DFT results

Ba2CdSeO6 (Fm-3m) | r²SCAN | calculated electronic band gap 0.5 eV